We ran PBE+D3(BJ) on Ta2Re2S5Se3 (Pm) and found that its Re-site bond length averaged over the 6 nearest neighbours is 2.441 angstrom.